{"formula": "BN", "case": "primary B recoil, hexagonal BN structure, atom with 3 N neighbours, 192 atoms at 0 K, lattice from r2SCAN+rVV10, recoil direction [-1 0.31 0.69 0.57] (47° from a bond), passing 0.8 Å from the N atom 4.0 Å along the path", "xc": "r2SCAN molecular dynamics", "remark": "not checked against measurements; from the kinematics of one head-on collision with a free atom", "minimum H ion energy to give the threshold recoil (for any lasting damage) [eV]": 131, "minimum He ion energy to give the threshold recoil (for any lasting damage) [eV]": 52.0, "minimum B ion energy to give the threshold recoil (for any lasting damage) [eV]": 41.0, "minimum F ion energy to give the threshold recoil (for any lasting damage) [eV]": 44.3, "minimum Ar ion energy to give the threshold recoil (for any lasting damage) [eV]": 61.2, "minimum As ion energy to give the threshold recoil (for any lasting damage) [eV]": 93.0}
{"formula": "WS2", "case": "primary W recoil, 2H polytype (6 S neighbours), 150-atom box at 0 K on the r2SCAN+rVV10 lattice, knock-on velocity parallel to [-0.32 1 -0.68 -0.47], 16° from head-on at a bonded neighbour, clearing the S atom 2.3 Å ahead by 0.7 Å", "xc": "r2SCAN molecular dynamics", "remark": "not checked against measurements; from the kinematics of one head-on collision with a free atom", "minimum H ion energy to give the threshold recoil (for any lasting damage) [eV]": 830, "minimum He ion energy to give the threshold recoil (for any lasting damage) [eV]": 216, "minimum B ion energy to give the threshold recoil (for any lasting damage) [eV]": 85.8, "minimum F ion energy to give the threshold recoil (for any lasting damage) [eV]": 53.0, "minimum Ar ion energy to give the threshold recoil (for any lasting damage) [eV]": 30.7, "minimum As ion energy to give the threshold recoil (for any lasting damage) [eV]": 21.9}